[r²SCAN] SnPb2Se2Te (P3m1) (remark: doubtful: it includes the strain energy of another functional's geometry): energy of formation = -0.54 eV per atom
[AM05] ordered Si0.5Sn0.5 (R3m): energy of formation = 0.17 eV per atom
[revPBE] Na2NbPO6 (R32): energy of formation = -1.89 eV per atom
[GGA-PBEsol] VTiCN (R3m): energy of formation = -1.20 eV per atom
[r2SCAN+rVV10] Pb3Hf2SnO9 (P4mm) (remark: doubtful: it includes the strain energy of another functional's geometry): energy of formation = -2.50 eV per atom
[PET-OMat-S (machine-learned potential)] CoRhAl2 (P4/mmm): energy of formation = -0.83 eV per atom
[PET-OMAD-S (machine-learned potential)] Pd2InP (Pmn21): energy of formation = -0.50 eV per atom
[r²SCAN] Ti3V3GaGe (R3) (remark: doubtful: it includes the strain energy of another functional's geometry): energy of formation = -0.30 eV per atom
[GGA-PBEsol] Sn2Ta2O7 (Fd-3m) (remark: doubtful: it includes the strain energy of another functional's geometry): energy of formation = -2.37 eV per atom
[PET-OMat-S (machine-learned potential)] Hf2CoNiSi2 (R3m): energy of formation = -0.71 eV per atom
[LDA] MgTiAgTl (F-43m): energy of formation = -0.02 eV per atom
[GGA-PBE] Pt7NiGe3Si5 (Pm) (remark: doubtful: it includes the strain energy of another functional's geometry): energy of formation = -0.53 eV per atom
[PBEsol+D3(BJ)] Al3B5N8 (Amm2): energy of formation = -0.96 eV per atom
[rev-vdW-DF2] MoSn2S3Se3 (P3m1): energy of formation = -0.40 eV per atom
[LDA] ordered In0.8Ga0.2N (R3m): energy of formation = -0.40 eV per atom
[r²SCAN] scandium tantalate (Cmc21): energy of formation = -3.36 eV per atom